[B3LYP-D4/C-PCM] the first intermediate in the aqueous oxidation of the Zn-S bond of Zn(OH)(H2O)2-SH (a cluster model of ZnS) by Br2, 3 further explicit waters, etchant at 1 mol/L, multistep oxidation; at this point: with the bond whole and no new group other than water on the metal: zinc–sulfur separation along the bond to the leaving group = 2.376 Å